Calculated properties

When the solution-phase reaction Br2 + InCl2(SbH2)(H2O) → SbH2Br + InBrCl2(H2O) (solvent: water) (in pure water, 1 M undissociated molecules, continuum solvation only) is calculated with ωB97M-V/SMD//B3LYP-D4 (remark: checked against only a few measurements), the Gibbs energy of reaction at 25 °C is -216.4 kJ/mol and the electronic energy of reaction is -216.3 kJ/mol.
When a Ga atom (bonded to 4 O; 2.64 Å from the defect) at interstitial H (charge +1; as a hydroxyl; nearest metals Zn at 2.4 Å, Ga at 2.5 Å, Ga at 2.6 Å, In at 2.8 Å and In at 3.0 Å) in low-density non-crystalline InGaZnO4 (mass density 4.75 g/cm³) is calculated with HSE06 on r²SCAN geometries (remark: such values missed their lab check; a learned potential made the glass; includes a lasting rearrangement of the glass), the quadrupole coupling C_Q of ⁷¹Ga is -17.4 MHz.
We ran ωB97M-V//ωB97X-D3(BJ) on gaseous CHCl2Br (name: bromodichloromethane) (remark: not checked against measurements) and found that its adiabatic electron affinity (the anion is in loosely held pieces) is 1.28 eV.
When the gas-phase dissociative ionization e⁻ + Ge(iPr)Cl3 → GeCl3⁺ + iPr + 2 e⁻ is calculated with r²SCAN-D4//ωB97X-D3(BJ) (remark: not checked against measurements), the thermochemical threshold energy at 0 K is 11.42 eV.
We ran DFT-HSE06 on F on O's site next to a vacancy of Ge in rutile GeO2 (P42/mnm) (in its lowest form at each charge) (remark: the supercell may bias an open shell's anisotropy; not checked against measurements) and found that its change in formation energy at a hydrostatic volume change of -1.5% (charge -2, Fermi level at the valence band top) is 144 meV, its change in formation energy at a hydrostatic volume change of +1.5% (charge -2, Fermi level at the valence band top) is -160 meV, its change in formation energy at -2% biaxial strain in the (001) plane (charge -2, Fermi level at the valence band top) is 387 meV, its change in formation energy at +2% biaxial strain in the (001) plane (charge -2, Fermi level at the valence band top) is -447 meV, its change in formation energy at -1% strain under uniaxial stress along [100] in the most favourable orientation (charge -2, Fermi level at the valence band top) is 55 meV and its change in formation energy at +1% strain under uniaxial stress along [100] in the most favourable orientation (charge -2, Fermi level at the valence band top) is -61 meV.
When a vacancy–H defect pair (V_N–H_i) in GaN (gallium nitride) (charge +1, spin 1/2, about Cs symmetry, nucleus: Ga with 1 H at 1.79 Å and 3 N at 1.90 to 1.91 Å, 3.46 Å from the atom with the most spin) is calculated with DD-PBE0 on HSE06 geometries (remark: this charge is never the stable one), the quadrupole coupling eQVzz/h of ⁶⁹Ga is 55.3 MHz and the net spin on the atom (in its Voronoi cell) is 0.016 electrons.
When CrB-type vanadium monoboride (after r2SCAN structural relaxation, unit cell with c < a < b) is calculated with LAK + Boltzmann transport with a constant mean free path (remark: the same calculation in r2SCAN missed its lab check), the ordinary weak-field Hall coefficient at 295 K (negative if electron-like) (field along a) is -6.15 ×10⁻¹⁰ m³/C, the ordinary weak-field Hall coefficient at 295 K (negative if electron-like) (field along b) is -3.28 ×10⁻¹⁰ m³/C, the ordinary weak-field Hall coefficient at 295 K (negative if electron-like) (field along c) is -9.37 ×10⁻¹⁰ m³/C and the ordinary weak-field Hall coefficient at 295 K (negative if electron-like) (averaged over directions) is -6.27 ×10⁻¹⁰ m³/C.
When the CH3CHCHC(CH3)O adsorbate on the Al/Ni-terminated NiAl(110) facet is calculated with r²SCAN+rVV10//rev-vdW-DF2 (remark: the same calculation in rev-vdW-DF2 missed its lab check on binding energies), the harmonic free energy of adsorption at 10 Pa (200 °C) is -0.09 eV, the harmonic free energy of adsorption at 10 Pa (300 °C) is 0.22 eV and the harmonic free energy of adsorption at 10 Pa (400 °C) is 0.52 eV.
We ran binary-encounter-Bethe (BEB) theory on Hartree-Fock orbitals with an ωB97M-V threshold on gaseous TiCl(OMe) (name: chloro(methoxo)titanium) (remark: not checked against measurements; Hartree-Fock's electronic state may differ from DFT's) and found that its total electron-impact ionization cross section at 50 eV is 10.3 Å², its total electron-impact ionization cross section at 70 eV is 11.0 Å², its total electron-impact ionization cross section at 100 eV is 10.9 Å², its total electron-impact ionization cross section at 200 eV is 8.80 Å², its total electron-impact ionization cross section at 500 eV is 5.27 Å² and its total electron-impact ionization cross section at 1000 eV is 3.22 Å².
We ran DFT-r2SCAN on a Zn atom (neighbours O at 1.88, 1.90 and 2.39 Å; H at 1.75 Å; nearest metal Zn at 2.70 Å; 1.75 Å from the defect) at an O vacancy holding one H (charge +1; as H on metal; the missing O was bonded to 2 In and 2 Zn; nearest metals In at 2.1 Å, Zn at 2.2 Å, In at 2.5 Å, Zn at 2.7 Å and Zn at 2.7 Å) in a-InZnO (In:Zn = 1:3) (remark: such values missed their lab check; a learned potential made the glass; the sign means little, as η is near 1) and found that its quadrupole coupling C_Q of ⁶⁷Zn is -38.9 MHz and its field-gradient asymmetry η is 0.92.
We ran LAK + Boltzmann transport with a constant relaxation time on RhBi2 (P-1) (crystal structure from r²SCAN, cell edges a, b, c in order of increasing length) (remark: the same calculation in r2SCAN missed its lab check on Hall coefficients for a constant mean free path; without dispersion, so weakly bound layers or chains may lie too far apart; a component's sign depends on the scattering that is assumed) and found that its ordinary weak-field Hall coefficient at 295 K (negative if electron-like) (averaged over directions) is 11.6 ×10⁻¹⁰ m³/C.
When the reaction O-WF5* + H2O + H2O → O-WF4(OH)* + HF + H2O (co-reactant's ligand exchange; following O-H* + WF6 → O-WF5* + HF; the grafted W is bonded to one O of the surface) on α-cristobalite SiO2(101) with 4.9 single silanols per nm² (1.63 nm² cell) is calculated with r²SCAN+rVV10, the zero-point correction to the activation barrier (from the adsorbed state) is -0.04 eV, the zero-point correction to the transition-state energy (relative to the separated reactants) is 0.18 eV, the zero-point correction to the co-adsorption energy of both molecules before reaction is 0.21 eV and the zero-point correction to the reaction energy (from the separated reactants to the separated products) is -0.02 eV.